First-principles data

| Crystal | Space group | Theory | Result |
|---|---|---|---|
| cesium telluride (Cs2Te) | Pnma | r²SCAN+rVV10 | mean phonon frequency ⟨ω⟩ for Cs atoms 51 1/cm; mean phonon frequency ⟨ω⟩ for Te atoms 65 1/cm |
| ScWN3 | R3c | DFT-r2SCAN | mean phonon frequency ⟨ω⟩ for Sc atoms 240 1/cm; mean phonon frequency ⟨ω⟩ for W atoms 172 1/cm; mean phonon frequency ⟨ω⟩ for N atoms 520 1/cm |
| B2 Ga1 Li3 O6 | P-1 | DFT-r2SCAN | mean phonon frequency ⟨ω⟩ for Li atoms 428 1/cm; mean phonon frequency ⟨ω⟩ for Ga atoms 248 1/cm; mean phonon frequency ⟨ω⟩ for B atoms 896 1/cm; mean phonon frequency ⟨ω⟩ for O atoms 508 1/cm |
| zirconium oxide phosphate (Zr2O(PO4)2) | Cmce | DFT-r2SCAN | mean phonon frequency ⟨ω⟩ for Zr atoms 235 1/cm; mean phonon frequency ⟨ω⟩ for P atoms 658 1/cm; mean phonon frequency ⟨ω⟩ for O atoms 498 1/cm |